Calculated properties

trigonal KCrOsO6 (11-20) surface (P312, no. 149), 10.2 Å film
functional: HSEsol
remark: not the ground state
largest local magnetic moment (spin contribution): 2.070 Bohr magnetons

geikielite (MgTiO3) (R-3), Ir substituting for Mg, 1 in 8
functional: LDA
remark: doubtful
net spin magnetization integrated over the cell: 0.442 Bohr magnetons
largest local magnetic moment (spin contribution): 0.100 Bohr magnetons